First-principles data

Calculations on the band of the twist of CH2 bonded to C and N (the higher in wavenumber of 2 such; 2 modes per cell) at the reacting site after the step O-H* + Hf(NEtMe)4 → O-Hf(NEtMe)3* + HNEtMe on Si(100)-(2×1), with one OH and one H on each dimer, and every OH on the same side of the row (1.2 nm² cell) with r2SCAN+rVV10 (remark: the product may have lower forms) yield a portion of the band attributable to the stated motion of 60 %.
Calculations on the band of the antisymmetric C-H stretch of CH3 bonded to C (2 modes per cell) at the reacting site after the step O-H* + Si(nPr)Cl3 → O-Si(nPr)Cl2* + HCl on amorphous SiO₂ surface with 4.1 OH groups per nm² (A_cell = 1.5 nm²) with DFT-PBEsol (remark: not checked against measurements; one small patch, and a learned potential made the glass; the product may have lower forms) yield a per-cell infrared absorption intensity for light polarized normal to the surface of 16 km/mol.
Calculations on the reaction cyclo[CH(O)CHCHCHCHCH]* + O* → cyclo[CCHCH(O)CHCHCH]* + OH* on Ru(10-15) with harmonic transition-state theory on RPBE//rev-vdW-DF2 yield a log10 of the forward rate constant in site⁻¹ s⁻¹ at 200 °C and unit coverages of -0.4, a log10 of the forward rate constant in site⁻¹ s⁻¹ at 300 °C and unit coverages of 1.9, a log10 of the forward rate constant in site⁻¹ s⁻¹ at 400 °C and unit coverages of 3.6 and a log10 of the reverse reaction rate per site in s⁻¹ at unit coverages and 300 °C of 6.6.
With LAK ΔSCF on r2SCAN geometries, we obtain for a Zn atom (neighbours O at 1.88, 1.99 and 2.05 Å; H at 1.66 Å; nearest metal In at 3.01 Å; 1.66 Å from the defect) at an O vacancy holding one H (charge +1; as H on metal; the missing O was bonded to 3 In and 1 Zn; nearest metals Zn at 1.8 Å, In at 2.1 Å, In at 2.4 Å, In at 2.5 Å and Ga at 3.6 Å) in InGaZnO₄ in the amorphous phase (remark: not checked against measurements; a learned potential made the glass; without the cell's charged background, about 0.2 eV higher per unit of positive charge) a Zn 2p binding energy relative to the average for zinc in the defect-free film of 0.33 eV.
Calculations on iridium (Fm3̄m) with DFT-r2SCAN yield a lattice parameter a of 3.853 Å.
With HSE06-D3(BJ)//r2SCAN+rVV10, we obtain for the reaction Al* + F* + SiCl4(g) → AlCl* + SiFCl3(g) at a top Al atom (originally bonded to 2 O and 2 F) on amorphous Al₂O₃ with 7.2 F/nm² (A = 1.11 nm² per surface cell) (remark: not checked against measurements; one patch of a glass that a learned potential made; the surface is metastable, as it has a lower form) a reaction energy of the ligand's uptake of -0.31 eV.
With DFT-r2SCAN, we obtain for C replacing Si adjacent to Mg replacing Si (CSi–MgSi) in β-silicon nitride (charge -2, C1 symmetry, further mode above the host's phonon bands: the highest of 2, largest on an N with 2 Si as neighbours) (remark: further local modes may be missing) a wave number within the harmonic approximation of 1217 cm⁻¹.
Calculations on the reaction Si(OH)₂(OSiH₃)(CH₂CH₂CH₂NH₂) + H₂O → Si(OH)₃(CH₂CH₂CH₂NH₂) + SiH₃(OH) in aqueous solution (1 M undissociated species in pure water, implicit solvent only) with DLPNO-CCSD(T)/CBS//B3LYP-D4 plus ωB97M-V/SMD solvation (remark: checked against only a few measurements) yield a ΔrG(25 °C) of 10.7 kJ/mol.
With harmonic transition-state theory on r2SCAN+rVV10//rev-vdW-DF2, we obtain for CH₃C(C)O* → CH₂C(C)O* + H* on Mo(110) (remark: the same calculation in rev-vdW-DF2 missed its lab check on barriers) a decadic logarithm of the forward rate coefficient in s⁻¹ at 200 °C of 8.1, a decadic logarithm of the forward rate coefficient in s⁻¹ at 300 °C of 8.9, a decadic logarithm of the forward rate coefficient in s⁻¹ at 400 °C of 9.4 and a log10 of the reverse reaction rate per site in s⁻¹ at unit coverages and 300 °C of 5.6.
Calculations on a surface Hf atom (bonded to 6 O, and to O of the adsorbate; 1.4 Å below the adsorbate-free surface's top heavy atom; one of 2 alike) beside reacted acetic acid (split into C2H3O2 (on Hf) and H (on O)) on clean monoclinic HfO₂(1̄11) surface (surface coverage 0.76 nm⁻²) with r2SCAN on r2SCAN+rVV10 geometries (remark: other products may be lower) yield a net Bader charge of the hafnium atom in the ground state of 2.65 e, a Bader charge of Hf with the core hole (hole charge included) of 2.79 e and an initial-state Hf 4f7/2 CLS range over like atoms (max − min) of 0.19 eV.
Calculations on an ordered monolayer of the phosphonic acid C6H7O3P (R-PO(OH)2 → RPO3H* + ½ H2, R = phenyl) on bare W(110) (3.54 molecules per nm², 1 per cell) with r2SCAN+rVV10 on rev-vdW-DF2 geometries (remark: not checked against measurements) yield an energy of reaction per attached molecule starting from the unfunctionalised substrate and the gas (negative if downhill) of -3.22 eV and a substrate work function before coating of 5.02 eV.
With DD-r2SCAN, we obtain for O replacing P adjacent to Zn replacing Ga (OP–ZnGa) in gallium(III) phosphide (M_tot = 0 μ_B at q = 0, M_tot = 1 μ_B at q = -1) (remark: one charge is never the lowest (negative U); such values missed their lab check) a structural relaxation energy of the q = 0 state from the atomic positions of the q = -1 state of 0.74 eV and a structural relaxation energy of the q = -1 state from the atomic positions of the q = 0 state of 0.17 eV.